First-principles data

At the r2SCAN-D4/SMD//B3LYP-D4 level, Si(OH)F-Si bond cleavage on model Si(100) (edge of a Si10 cage, H caps, etching species: HF, solvent: water) (3 additional explicit water molecules, 1 M etchant, associative mechanism) (remark: this method missed its lab check) shows a Gibbs energy of the reactant complex relative to the separated reactants (25 °C) of 12.0 kJ/mol, a Gibbs energy of the first transition state relative to the separated reactants (Si-F forms and 2 H transfers, 25 °C) of 35.8 kJ/mol, a Gibbs energy of the first intermediate relative to the separated reactants (adduct, 25 °C) of 21.9 kJ/mol, a Gibbs energy of the second transition state relative to the separated reactants (Si-Si breaks, 25 °C) of 53.0 kJ/mol, a Gibbs energy of the second intermediate relative to the separated reactants (with the bond broken and a new group on the center, 25 °C) of 37.3 kJ/mol and a Gibbs energy of the product complex relative to the separated reactants (25 °C) of -78.9 kJ/mol.

According to ωB97M-V/SMD//B3LYP-D4, the aqueous cleavage of the Si-N bond of Si(OH)2-NH in the ring Si(OH)2NH(SiH2NH)3 (a cluster model of silicon nitride) by HF with H3O⁺ (extra explicit H2O: 3, etchant: 1 mol/L, preassociated, mechanism: associative) (remark: this method missed its lab check) has a Gibbs energy of the reactant complex relative to the separated reactants (25 °C) of 8.7 kJ/mol, a Gibbs energy of the first transition state relative to the separated reactants (Si-F forms and H transfer, 25 °C) of 27.5 kJ/mol, a Gibbs energy of the intermediate relative to the separated reactants (adduct, 25 °C) of -14.9 kJ/mol, a Gibbs energy of the second transition state relative to the separated reactants (Si-N breaks, 25 °C) of -8.3 kJ/mol and a Gibbs energy of the product complex relative to the separated reactants (25 °C) of -74.4 kJ/mol.

At the ωB97M-V/SMD//B3LYP-D4 level, the wet-etch reaction in which aqueous F⁻ breaks the Si-H bond of a Si(GeH₃)(OH)₂-H cluster modeling SiGe (3 additional explicit water molecules, 1 M etchant, associative mechanism) (remark: this method missed its lab check) shows a Gibbs energy of the reactant complex relative to the separated reactants (25 °C) of 17.4 kJ/mol, a Gibbs energy of the first transition state relative to the separated reactants (Si-F forms, 25 °C) of 33.5 kJ/mol, a Gibbs energy of the first intermediate relative to the separated reactants (adduct, 25 °C) of 22.2 kJ/mol, a Gibbs energy of the second transition state relative to the separated reactants (Si-H breaks, 25 °C) of 68.9 kJ/mol, a Gibbs energy of the second intermediate relative to the separated reactants (with the bond broken and a new group on the center, 25 °C) of 55.3 kJ/mol and a Gibbs energy of the third transition state relative to the separated reactants (H transfer, 25 °C) of 69.1 kJ/mol.

According to r2SCAN-D4/SMD//B3LYP-D4, OH⁻ attack in aqueous solution that breaks the Si–Si bond of SiH₂-Si on a (100)-type edge of a ten-atom silicon cage passivated with hydrogen (3 additional explicit water molecules, 1 M etchant, associative mechanism) (remark: this method missed its lab check) has a Gibbs energy of the reactant complex relative to the separated reactants (25 °C) of 28.5 kJ/mol, a Gibbs energy of the first transition state relative to the separated reactants (Si-O forms, 25 °C) of 52.5 kJ/mol, a Gibbs energy of the first intermediate relative to the separated reactants (adduct, 25 °C) of 28.9 kJ/mol, a Gibbs energy of the second transition state relative to the separated reactants (Si-Si breaks, 25 °C) of 46.9 kJ/mol, a Gibbs energy of the second intermediate relative to the separated reactants (with the bond broken and a new group on the center, 25 °C) of 20.9 kJ/mol and a Gibbs energy of the third transition state relative to the separated reactants (H transfer, 25 °C) of 19.0 kJ/mol.

According to r2SCAN-D4/SMD//B3LYP-D4, HO₂⁻-induced Si–O scission in Si(OSiH₃)(OH)₂-OSiH₃ (a cluster mimicking SiO₂) in aqueous medium via a pathway that preserves the reagent's O–O bond (3 additional explicit water molecules, 1 M etchant, associative mechanism) (remark: this method missed its lab check) has a Gibbs energy of the reactant complex relative to the separated reactants (25 °C) of -22.8 kJ/mol, a Gibbs energy of the first transition state relative to the separated reactants (Si-O forms, 25 °C) of 22.0 kJ/mol, a Gibbs energy of the intermediate relative to the separated reactants (adduct, 25 °C) of -0.9 kJ/mol, a Gibbs energy of the second transition state relative to the separated reactants (Si-O breaks, 25 °C) of 44.0 kJ/mol and a Gibbs energy of the product complex relative to the separated reactants (25 °C) of -3.6 kJ/mol.

At the r2SCAN-D4/SMD//B3LYP-D4 level, the aqueous cleavage of the Al-O bond of Al(OH)2(H2O)-OSi(OH)3 (a cluster model of a silicate of Al) by water (microsolvated by 3 additional waters, hydrolysis in pure water) (remark: this method missed its lab check; includes the metal's uptake of water; the metal may hold too few waters; forms with a further bridge, which can be much lower, were left out) shows a Gibbs energy of the reactant complex relative to the separated reactants (25 °C) of -25.2 kJ/mol, a Gibbs energy of the transition state relative to the separated reactants (Al-O breaks, 25 °C) of 15.4 kJ/mol and a Gibbs energy of the product complex relative to the separated reactants (25 °C) of -2.3 kJ/mol.

At the DLPNO-CCSD(T)/CBS//B3LYP-D4 plus ωB97M-V/SMD solvation level, the aqueous reaction of HF with Si(OH)₃-OB(OH)₂ (a model cluster for borosilicate glass) that breaks the Si–O bond (3 additional explicit water molecules, 1 M etchant, associative mechanism) (remark: this method missed its lab check) shows a Gibbs energy of the reactant complex relative to the separated reactants (25 °C) of 15.8 kJ/mol, a Gibbs energy of the first transition state relative to the separated reactants (Si-F forms, 25 °C) of 74.4 kJ/mol, a Gibbs energy of the first intermediate relative to the separated reactants (adduct, 25 °C) of 35.8 kJ/mol, a Gibbs energy of the second intermediate relative to the separated reactants (adduct, 25 °C) of 33.5 kJ/mol and a Gibbs energy of the product complex relative to the separated reactants (25 °C) of -5.0 kJ/mol.

According to ωB97M-V/C-PCM//B3LYP-D4, aqueous acid attack by H₃O⁺ on cluster-modeled SiCN (Si(CH₃)(OH)₂-NHSiH₃) with hydrolytic Si-N bond rupture (3 additional explicit water molecules, 1 M etchant, associative mechanism) (remark: this method missed its lab check) has a Gibbs energy of the reactant complex relative to the separated reactants (25 °C) of 14.5 kJ/mol, a Gibbs energy of the first transition state relative to the separated reactants (Si-O forms, 25 °C) of 34.6 kJ/mol, a Gibbs energy of the intermediate relative to the separated reactants (adduct, 25 °C) of 21.4 kJ/mol, a Gibbs energy of the second transition state relative to the separated reactants (Si-N breaks and H transfer, 25 °C) of 38.9 kJ/mol and a Gibbs energy of the product complex relative to the separated reactants (25 °C) of -41.0 kJ/mol.

At the PBE0-D3(BJ)/SMD//B3LYP-D4 level, Si–Si bond rupture in aqueous medium with OH⁻ as the etching species (silicon represented by the cluster Si(OH)₃–SiH₂OH) (3 additional explicit water molecules, 1 M etchant, associative mechanism) (remark: this method missed its lab check) shows a Gibbs energy of the reactant complex relative to the separated reactants (25 °C) of -21.1 kJ/mol, a Gibbs energy of the first transition state relative to the separated reactants (Si-O forms, 25 °C) of 31.9 kJ/mol, a Gibbs energy of the first intermediate relative to the separated reactants (adduct, 25 °C) of 9.4 kJ/mol, a Gibbs energy of the second transition state relative to the separated reactants (Si-Si breaks, 25 °C) of 32.1 kJ/mol, a Gibbs energy of the second intermediate relative to the separated reactants (with the bond broken and a new group on the center, 25 °C) of -8.6 kJ/mol and a Gibbs energy of the third transition state relative to the separated reactants (H transfer, 25 °C) of -12.8 kJ/mol.

At the DLPNO-CCSD(T)/CBS//B3LYP-D4 plus ωB97M-V/SMD solvation level, the aqueous cleavage of the Si-Si bond of Si(OH)3-SiH3 (a cluster model of silicon) by HF (4 further explicit waters, etchant at 1 mol/L, associative path) (remark: this method missed its lab check) shows a Gibbs energy of the reactant complex relative to the separated reactants (25 °C) of 22.8 kJ/mol, a Gibbs energy of the first transition state relative to the separated reactants (Si-F forms, 25 °C) of 69.6 kJ/mol, a Gibbs energy of the first intermediate relative to the separated reactants (adduct, 25 °C) of 43.8 kJ/mol, a Gibbs energy of the second transition state relative to the separated reactants (Si-Si breaks, 25 °C) of 76.7 kJ/mol, a Gibbs energy of the second intermediate relative to the separated reactants (with the bond broken and a new group on the center, 25 °C) of 65.4 kJ/mol and a Gibbs energy of the third transition state relative to the separated reactants (H transfer, 25 °C) of 71.1 kJ/mol.

According to ωB97M-V/C-PCM//B3LYP-D4, the aqueous cleavage of the Si-N bond of Si(OPO(OH)2)(OH)2-NHSiH3 (a cluster model of nitride in phosphoric acid) by HF (3 additional explicit water molecules, 1 M etchant, associative mechanism) (remark: this method missed its lab check) has a Gibbs energy of the reactant complex relative to the separated reactants (25 °C) of -1.8 kJ/mol, a Gibbs energy of the first transition state relative to the separated reactants (Si-F forms, 25 °C) of 13.3 kJ/mol, a Gibbs energy of the intermediate relative to the separated reactants (adduct, 25 °C) of -34.7 kJ/mol, a Gibbs energy of the second transition state relative to the separated reactants (Si-N breaks, 25 °C) of -19.5 kJ/mol and a Gibbs energy of the product complex relative to the separated reactants (25 °C) of -66.8 kJ/mol.

According to PBE0-D3(BJ)/SMD//B3LYP-D4, the breaking of the Al-O bond in a cluster model of Al₂O₃, Al(OH)₂(H₂O)-OAl(OH)₂(H₂O), on reaction with Cl⁻ in the aqueous phase (with 3 extra explicit water molecules and 1 M etchant, route where the new group first attaches to the metal) (remark: this method missed its lab check; includes the metal's uptake of water; the metal may hold too few waters; forms with a further bridge, which can be much lower, were left out) has a Gibbs energy of the reactant complex relative to the separated reactants (25 °C) of -14.7 kJ/mol, a Gibbs energy of the first transition state relative to the separated reactants (Al-Cl forms, 25 °C) of 8.1 kJ/mol, a Gibbs energy of the intermediate relative to the separated reactants (with the bond whole and a new group other than water on the metal, 25 °C) of -0.1 kJ/mol, a Gibbs energy of the second transition state relative to the separated reactants (Al-O breaks, 25 °C) of 32.8 kJ/mol and a Gibbs energy of the product complex relative to the separated reactants (25 °C) of 11.1 kJ/mol.

According to DLPNO-CCSD(T)/CBS//B3LYP-D4 plus ωB97M-V/SMD solvation, the aqueous-phase H₂O₂ oxidation of the SiH(OH)₂-SiH₃ cluster model of Si at its Si-Si bond (stepwise oxidative pathway, 1 M etchant, 3 added explicit waters) (remark: this method missed its lab check) has a Gibbs energy of the reactant complex relative to the separated reactants (25 °C) of 22.6 kJ/mol, a Gibbs energy of the first transition state relative to the separated reactants (Si-O forms and 3 H transfers, 25 °C) of 87.5 kJ/mol, a Gibbs energy of the intermediate relative to the separated reactants (adduct, 25 °C) of 47.6 kJ/mol, a Gibbs energy of the second transition state relative to the separated reactants (Si-O forms, Si-Si breaks, O-O breaks and 2 H transfers, 25 °C) of 95.5 kJ/mol and a Gibbs energy of the product complex relative to the separated reactants (25 °C) of -541.6 kJ/mol.

According to ωB97M-V/C-PCM//B3LYP-D4, the reaction [B(OH)₃–F]⁻(aq) + H2O (B–F bond scission) (3 further explicit waters, in pure water, dissociative path) (remark: this method missed its lab check) has a Gibbs energy of the reactant complex relative to the separated reactants (25 °C) of -4.4 kJ/mol, a Gibbs energy of the first transition state relative to the separated reactants (B-F breaks, 25 °C) of 30.3 kJ/mol, a Gibbs energy of the intermediate relative to the separated reactants (with the bond broken and nothing in its place, 25 °C) of -4.8 kJ/mol, a Gibbs energy of the second transition state relative to the separated reactants (B-O forms, 25 °C) of 32.2 kJ/mol and a Gibbs energy of the product complex relative to the separated reactants (25 °C) of 30.2 kJ/mol.

At the r2SCAN-D4/SMD//B3LYP-D4 level, the reaction in water in which HO₂⁻ oxidizes the Si-H bond of Si(GeH₃)(SiH₃)(OH)-H (a molecular model of SiGe) (stepwise oxidative pathway, 1 M etchant, 3 added explicit waters) (remark: this method missed its lab check) shows a Gibbs energy of the reactant complex relative to the separated reactants (25 °C) of -17.9 kJ/mol, a Gibbs energy of the first transition state relative to the separated reactants (Si-O forms, 25 °C) of 16.0 kJ/mol, a Gibbs energy of the intermediate relative to the separated reactants (adduct, 25 °C) of -10.1 kJ/mol, a Gibbs energy of the second transition state relative to the separated reactants (H-O forms, Si-H breaks, O-O breaks and H transfer, 25 °C) of 5.6 kJ/mol and a Gibbs energy of the product complex relative to the separated reactants (25 °C) of -447.7 kJ/mol.

At the PBE0-D3(BJ)/SMD//B3LYP-D4 level, the aqueous cleavage of the Si-N bond of Si(NH2)2F-NHSiH3 (a cluster model of silicon nitride) by water (no further explicit waters, etchant at 1 mol/L, associative path) (remark: this method missed its lab check) shows a Gibbs energy of the reactant complex relative to the separated reactants (25 °C) of 5.9 kJ/mol, a Gibbs energy of the first transition state relative to the separated reactants (Si-O forms and H transfer, 25 °C) of 82.2 kJ/mol, a Gibbs energy of the first intermediate relative to the separated reactants (adduct, 25 °C) of -28.9 kJ/mol, a Gibbs energy of the second transition state relative to the separated reactants (H transfer, 25 °C) of 77.3 kJ/mol, a Gibbs energy of the second intermediate relative to the separated reactants (adduct, 25 °C) of 35.9 kJ/mol and a Gibbs energy of the third transition state relative to the separated reactants (Si-N breaks, 25 °C) of 41.4 kJ/mol.

At the ωB97M-V/SMD//B3LYP-D4 level, aqueous acid attack by H₃O⁺ on cluster-modeled Ta₂O₅ (TaO(OH)₂-OTaO(OH)₂) with hydrolytic Ta-O bond rupture (hydrolysis in 1 M etchant with 3 extra explicit solvent waters) (remark: this method missed its lab check; includes the metal's uptake of water; the metal may hold too few waters; forms with a further bridge, which can be much lower, were left out) shows a Gibbs energy of the reactant complex relative to the separated reactants (25 °C) of -80.8 kJ/mol, a Gibbs energy of the transition state relative to the separated reactants (Ta-O breaks, 25 °C) of -3.0 kJ/mol and a Gibbs energy of the product complex relative to the separated reactants (25 °C) of -10.0 kJ/mol.

At the r2SCAN-D4/SMD//B3LYP-D4 level, Si–N bond cleavage by H₃PO₄ together with H₃O⁺ in the silicon nitride cluster model Si(OH)₃-NHSiH₃ in aqueous solution (extra explicit H2O: 3, etchant: 1 mol/L, preassociated, mechanism: associative) (remark: this method missed its lab check) shows a Gibbs energy of the reactant complex relative to the separated reactants (25 °C) of -0.3 kJ/mol, a Gibbs energy of the first transition state relative to the separated reactants (Si-O forms, 25 °C) of 26.2 kJ/mol, a Gibbs energy of the intermediate relative to the separated reactants (adduct, 25 °C) of -9.3 kJ/mol, a Gibbs energy of the second transition state relative to the separated reactants (Si-N breaks, 25 °C) of 6.3 kJ/mol and a Gibbs energy of the product complex relative to the separated reactants (25 °C) of -57.4 kJ/mol.

At the LC-ωPBE-D3(BJ)/SMD//B3LYP-D4 level, the aqueous cleavage of the Si-Si bond of SiH2(SiH3)-SiH3 (a cluster model of silicon) by HF with H3O⁺ (3 further explicit waters, etchant at 1 mol/L, its parts already together, direct path with no adduct) (remark: this method missed its lab check) shows a Gibbs energy of the reactant complex relative to the separated reactants (25 °C) of 32.0 kJ/mol, a Gibbs energy of the transition state relative to the separated reactants (Si-F forms, Si-Si breaks and 3 H transfers, 25 °C) of 150.4 kJ/mol and a Gibbs energy of the product complex relative to the separated reactants (25 °C) of -32.1 kJ/mol.

At the ωB97M-V/C-PCM//B3LYP-D4 level, the aqueous cleavage of the Ge-O bond of Ge(OH)3-OSi(OH)3 (a cluster model of SiGe's oxide) by H2O2 (keeping its O-O bond) (3 additional explicit water molecules, 1 M etchant, associative mechanism) (remark: this method missed its lab check) shows a Gibbs energy of the reactant complex relative to the separated reactants (25 °C) of 12.5 kJ/mol, a Gibbs energy of the first transition state relative to the separated reactants (Ge-O forms and H transfer, 25 °C) of 51.6 kJ/mol, a Gibbs energy of the first intermediate relative to the separated reactants (adduct, 25 °C) of 51.0 kJ/mol, a Gibbs energy of the second transition state relative to the separated reactants (H transfer, 25 °C) of 43.4 kJ/mol, a Gibbs energy of the second intermediate relative to the separated reactants (adduct, 25 °C) of 40.1 kJ/mol and a Gibbs energy of the third transition state relative to the separated reactants (Ge-O breaks, 25 °C) of 49.4 kJ/mol.

According to DLPNO-CCSD(T)/CBS//B3LYP-D4 plus ωB97M-V/SMD solvation, the aqueous SiH₂(SiH₃)–F + H2O reaction (Si–F cleavage, cluster model of Si following a halogen etch) (associative mechanism, in pure water, 3 extra water molecules treated explicitly) (remark: this method missed its lab check) has a Gibbs energy of the reactant complex relative to the separated reactants (25 °C) of 23.5 kJ/mol, a Gibbs energy of the first intermediate relative to the separated reactants (adduct, 25 °C) of 23.0 kJ/mol, a Gibbs energy of the second intermediate relative to the separated reactants (adduct, 25 °C) of 82.1 kJ/mol and a Gibbs energy of the product complex relative to the separated reactants (25 °C) of 36.7 kJ/mol.

At the LC-ωPBE-D3(BJ)/SMD//B3LYP-D4 level, aqueous acid attack by H₃O⁺ on cluster-modeled TiO₂ (Ti(OH)₂F-OTi(OH)₃) with hydrolytic Ti-O bond rupture (hydrolysis in 1 M etchant with 3 extra explicit solvent waters) (remark: this method missed its lab check; includes the metal's uptake of water; the metal may hold too few waters; forms with a further bridge, which can be much lower, were left out) shows a Gibbs energy of the reactant complex relative to the separated reactants (25 °C) of 2.9 kJ/mol, a Gibbs energy of the transition state relative to the separated reactants (Ti-O breaks, 25 °C) of 35.4 kJ/mol and a Gibbs energy of the product complex relative to the separated reactants (25 °C) of 27.8 kJ/mol.

At the ωB97M-V/C-PCM//B3LYP-D4 level, the aqueous cleavage of the Hf-O bond of Hf(OH)3-OTi(OH)3 (a cluster model of doped or mixed HfO2) by H3PO4 (with 3 extra explicit water molecules and 1 M etchant, route where the new group first attaches to the metal) (remark: this method missed its lab check; includes the metal's uptake of water; the metal may hold too few waters; forms with a further bridge, which can be much lower, were left out) shows a Gibbs energy of the reactant complex relative to the separated reactants (25 °C) of -95.6 kJ/mol, a Gibbs energy of the first transition state relative to the separated reactants (Hf-O forms, 25 °C) of -32.2 kJ/mol, a Gibbs energy of the first intermediate relative to the separated reactants (with the bond whole and a new group other than water on the metal, 25 °C) of -143.5 kJ/mol, a Gibbs energy of the second transition state relative to the separated reactants (2 H transfers, 25 °C) of -61.8 kJ/mol, a Gibbs energy of the second intermediate relative to the separated reactants (with the bond whole and a new group other than water on the metal, 25 °C) of -100.3 kJ/mol and a Gibbs energy of the third transition state relative to the separated reactants (Hf-O breaks, 25 °C) of -26.4 kJ/mol.

According to PBE0-D3(BJ)/SMD//B3LYP-D4, Si–Si bond rupture in aqueous medium with OH⁻ as the etching species (silicon represented by the cluster Si(SiH₃)₂(OH)–SiH₃) (3 additional explicit water molecules, 1 M etchant, associative mechanism) (remark: this method missed its lab check) has a Gibbs energy of the reactant complex relative to the separated reactants (25 °C) of -17.2 kJ/mol, a Gibbs energy of the first transition state relative to the separated reactants (Si-O forms and H transfer, 25 °C) of 39.4 kJ/mol, a Gibbs energy of the first intermediate relative to the separated reactants (adduct, 25 °C) of 16.0 kJ/mol, a Gibbs energy of the second transition state relative to the separated reactants (Si-Si breaks, 25 °C) of 37.6 kJ/mol, a Gibbs energy of the second intermediate relative to the separated reactants (with the bond broken and a new group on the center, 25 °C) of 10.4 kJ/mol and a Gibbs energy of the third transition state relative to the separated reactants (H transfer, 25 °C) of 7.8 kJ/mol.